First-principles data

ZrCu2Ga in Fm-3m, -1.5% strain applied along the [111] axis | r²SCAN (remark: without LO-TO splitting) | highest-frequency Γ mode without LO–TO splitting 219 cm^-1